DFT results

harmonic transition-state theory on r²SCAN+rVV10//rev-vdW-DF2 gives the step in which adsorbed Ti(CH3)(NH)Cl3 and adsorbed H react to give adsorbed Ti(NH)Cl3 and adsorbed CH4 on N/Ti-terminated TiN(100) (remark: the same calculation in rev-vdW-DF2 missed its lab check on barriers) a log10 k_fwd (s⁻¹ per site, unit coverages) at 200 °C of -0.9, a log10 k_fwd (s⁻¹ per site, unit coverages) at 300 °C of 1.3, a log10 k_fwd (s⁻¹ per site, unit coverages) at 400 °C of 2.9 and a 300 °C reverse rate constant per site at unit coverages, log10(k/s⁻¹) of -10.3.